DFT results

## CrRu [Pm-3m]
BLYP results
magnetic moment: 1.02 μB per atom